Compound	System	Theory	QTAIM charge of the As atom with the defect in the +7 charge state [e]
corundum-type Ga$_{2}$O$_{3}$	point defect As$_{O}$	DFT-r2SCAN	2.86